DFT results

crystal & symmetry & method & energy of formation [eV/atom] \\
\hline
trigonal U2N2Se & P-3m1 & r²SCAN-L & -1.8 \\